Calculated properties

Within HSE12s, V (Pm3̄n, No. 223) is found to have an average DOS within approximately ±0.2 eV of the Fermi level of 0.459 states/eV per atom. MnSiAl2 (I4/mmm) was studied in r²SCAN, where its average DOS within approximately ±0.2 eV of the Fermi level equals 0.253 states/eV per atom, its mean magnitude of the group velocity on the Fermi surface equals 7.400 10⁵ m/s, its spin polarisation near the Fermi level equals 33.76 %, its highest spin magnetic moment among all atomic sites equals 2.764 Bohr magnetons and its atomic orbital magnetic moment (most magnetic element) equals -0.001 Bohr magnetons. Within r²SCAN+D3(BJ), Ag₃Pd₅ (Cm, No. 8) is found to have an average DOS within approximately ±0.2 eV of the Fermi level of 0.849 states/eV per atom. ZrCu2Pb (P63/mmc) (on the lattice of ZrCu2Sn) was studied in LDA, where its average DOS within approximately ±0.2 eV of the Fermi level equals 0.276 states/eV per atom. Within LDA, LuV₂ (P6/mmm, No. 191) is found to have an average DOS within approximately ±0.2 eV of the Fermi level of 1.268 states/eV per atom and a mean magnitude of the group velocity on the Fermi surface of 2.226 10⁵ m/s. Within LDA, Co5Pd4Ni (P3m1) (+2% uniaxial strain along [1-100]) is found to have an average DOS within approximately ±0.2 eV of the Fermi level of 1.027 states/eV per atom, a spin polarisation near the Fermi level of -68.10 % and a highest spin magnetic moment among all atomic sites of 1.863 Bohr magnetons. Ir3Pd (Pmmn) was studied in LDA, where its average DOS within approximately ±0.2 eV of the Fermi level equals 1.499 states/eV per atom. Ag₅Li₃ (P4/mmm, No. 123) (under an applied pressure of 9 GPa) was studied in optB88-vdW, where its average DOS within approximately ±0.2 eV of the Fermi level equals 0.323 states/eV per atom. Within GGA-PBEsol, RuAl3 (P63/mmc) is found to have an average DOS within approximately ±0.2 eV of the Fermi level of 0.261 states/eV per atom. ScPtCuTl (F4̄3m, No. 216) was studied in r²SCAN, where its average DOS within approximately ±0.2 eV of the Fermi level equals 0.480 states/eV per atom and its mean magnitude of the group velocity on the Fermi surface equals 6.102 10⁵ m/s. Within HSE, Ta2Ti2WRu3 (P4mm) is found to have an average DOS within approximately ±0.2 eV of the Fermi level of 0.318 states/eV per atom. Within TPSS, Fe2ZnSi (P4/mmm) is found to have an average DOS within approximately ±0.2 eV of the Fermi level of 0.852 states/eV per atom, a mean magnitude of the group velocity on the Fermi surface of 2.867 10⁵ m/s, a spin polarisation near the Fermi level of -70.32 % and a highest spin magnetic moment among all atomic sites of 0.773 Bohr magnetons. MoPd₄Ag (Pmmm, No. 47) (ε_biax = +2.4% in the (010) plane) was studied in r²SCAN, where its average DOS within approximately ±0.2 eV of the Fermi level equals 0.549 states/eV per atom, its energy relative to the unstrained structure equals 10.73 meV per atom and its average in-plane stress (tensile positive) equals 4.385 GPa. YbPd₂Pt (P4/mmm, No. 123) (ε_biax = -0.8% in the (001) plane) was studied in LDA+SOC (remark: doubtful: the average over energy may be far from the value at the Fermi level itself, and can even change the other way), where its average DOS within approximately ±0.2 eV of the Fermi level equals 4.400 states/eV per atom. Within rev-vdW-DF2, AgTi₄ (R3̄m, No. 166) is found to have an average DOS within approximately ±0.2 eV of the Fermi level of 1.390 states/eV per atom. PtAuSb2 (P-3m1) was studied in r²SCAN, where its average DOS within approximately ±0.2 eV of the Fermi level equals 0.399 states/eV per atom and its mean magnitude of the group velocity on the Fermi surface equals 7.090 10⁵ m/s. Within LDA+SOC, NbPd₅Si (P4/mmm, No. 123) is found to have an average DOS within approximately ±0.2 eV of the Fermi level of 0.854 states/eV per atom. CsMg2Pb2As3 (Pmmm) (on the lattice of CsMg2Cd2As3) was studied in GGA-PBEsol, where its average DOS within approximately ±0.2 eV of the Fermi level equals 0.188 states/eV per atom. VCo₅Al₂ (R3̄m, No. 166) was studied in BEEF-vdW (remark: doubtful: the run may have ended in a false, metastable or unconverged electronic or spin state), where its average DOS within approximately ±0.2 eV of the Fermi level equals 1.525 states/eV per atom, its spin polarisation near the Fermi level equals 27.28 % and its highest spin magnetic moment among all atomic sites equals 0.990 Bohr magnetons. Within GGA-PBEsol, Ag₇Sn₂ (P3̄m1, No. 164) is found to have an average DOS within approximately ±0.2 eV of the Fermi level of 0.241 states/eV per atom. Within r²SCAN, Pt₅InGe (P4/mmm, No. 123) is found to have an average DOS within approximately ±0.2 eV of the Fermi level of 0.434 states/eV per atom. UCoGa₅ (P4/mmm, No. 123) was studied in PBEsol+SOC, where its average DOS within approximately ±0.2 eV of the Fermi level equals 0.825 states/eV per atom. Within LAK, Pb4N2HBr (R-3m) is found to have an average DOS within approximately ±0.2 eV of the Fermi level of 0.101 states/eV per atom. Within GGA-PBEsol, Ta2VSiC4 (P3m1) (on the lattice of Ta2NbSiC4) is found to have an average DOS within approximately ±0.2 eV of the Fermi level of 0.568 states/eV per atom.